Computed values

| Compound | System | Functional | Remark | Ir 4f7/2 BE (vs. E_F, one-point calibration to experiment) [eV] | Ir 4f7/2 CLS relative to the substrate component [eV] |
|---|---|---|---|---|---|
| uncovered (111) face of iridium | surface Ir atom (bonded to 9 Ir, and to C of the adsorbate; 0.1 Å above the adsorbate-free surface's top heavy atom) beside intact adsorbed hexafluoroacetylacetone (enol), coverage 0.98 × 10¹⁴ cm⁻² | RPBE ΔSCF on r2SCAN+rVV10 geometries | its lab check passed, but had no case like this | 60.45 | -0.36 |